First-principles data

Task: estimate the r²SCAN result for tetragonal As₂Ga₃InSb₂ (space group No. 115).
Answer: volume 27.2 Å³/atom